According to r2SCAN+rVV10, Pca2₁ Hf0.5Zr0.5O2 with 3.12% Sr on cation sites, compensated by vacancies on 1.56% of O sites ((111) film at -1% biaxial strain, one quasi-random Zr16Hf15SrO63 cell, uniform polarization reversal through the tetragonal structure) has a mean anion displacement relative to the cations of 0.546 Å and a mean effective charge of an anion over its switching displacement of -1.97 e. At the r2SCAN+rVV10 level, Mg and Hf co-doped wurtzite Al0.75Sc0.25N (8.33% and 8.33% of cation sites, respectively) (stress-free, one quasi-random Al28Sc12Hf4Mg4N48 cell, uniform polarization reversal through the layered hexagonal structure) shows a mean anion displacement relative to the cations of 1.012 Å and a mean effective charge of an anion over its switching displacement of -3.03 e. According to r2SCAN+rVV10, Pca2₁ ZrO2 with 6.25% Ga on cation sites, compensated by vacancies on 1.56% of O sites ((001) film at +1% biaxial strain, one quasi-random Zr30Ga2O63 cell, uniform polarization reversal with the polar and spacer layers swapping roles) has a mean anion displacement relative to the cations of 0.430 Å and a mean effective charge of an anion over its switching displacement of -1.93 e. According to r2SCAN+rVV10, Pca2₁ ZrO2 with 12.5% Sc on cation sites, compensated by vacancies on 3.12% of O sites ((111) film at 0% biaxial strain, one quasi-random Zr28Sc4O62 cell, uniform polarization reversal with oxygen crossing the cation planes, through Pbcm) (remark: the polar phase is strongly distorted) has a mean anion displacement relative to the cations of 0.818 Å and a mean effective charge of an anion over its switching displacement of -2.00 e. At the r2SCAN+rVV10 level, Hf0.5Zr0.5O2 (polar orthorhombic, Pca2_1) co-doped with Al on 3.12% and Sc on 3.12% of cation sites, with charge-compensating vacancies on 1.56% of the O sublattice (stress-free, one quasi-random Hf15Zr15AlScO63 cell, uniform polarization reversal through the tetragonal structure) shows a mean anion displacement relative to the cations of 0.522 Å and a mean effective charge of an anion over its switching displacement of -1.95 e. At the r2SCAN+rVV10 level, polar Pca2₁ Hf0.5Zr0.5O2 with cation-site fractions of 6.25% Y and 3.12% W (stress-free, one quasi-random Zr15Hf14Y2WO64 cell, uniform polarization reversal through the tetragonal structure) shows a mean anion displacement relative to the cations of 0.567 Å and a mean effective charge of an anion over its switching displacement of -1.96 e. At the r2SCAN+rVV10 level, wurtzite ZnO with 25% Cd on the cation sublattice ((0001) film at 0% biaxial strain, one quasi-random Zn36Cd12O48 cell, uniform polarization reversal through the layered hexagonal structure) shows a mean anion displacement relative to the cations of 1.247 Å and a mean effective charge of an anion over its switching displacement of -2.00 e. According to r2SCAN+rVV10, Pca2₁ ZrO2 with 6.25% Er on cation sites, compensated by vacancies on 1.56% of O sites ((001) film at 0% biaxial strain, one quasi-random Zr30Er2O63 cell, uniform polarization reversal through the tetragonal structure) has a mean anion displacement relative to the cations of 0.532 Å and a mean effective charge of an anion over its switching displacement of -1.97 e. According to r2SCAN+rVV10, polar Pca2₁ ZrO2 with cation-site fractions of 3.12% Mg and 3.12% Mo (stress-free, one quasi-random Zr30MgMoO64 cell, uniform polarization reversal with the polar and spacer layers swapping roles) has a mean anion displacement relative to the cations of 0.558 Å and a mean effective charge of an anion over its switching displacement of -1.98 e. At the r2SCAN+rVV10 level, Ca and Ti co-doped wurtzite AlN (8.33% and 8.33% of cation sites, respectively) ((0001) film at -3% biaxial strain, one quasi-random Al40Ca4Ti4N48 cell, uniform polarization reversal through the layered hexagonal structure) shows a mean anion displacement relative to the cations of 1.282 Å and a mean effective charge of an anion over its switching displacement of -2.92 e.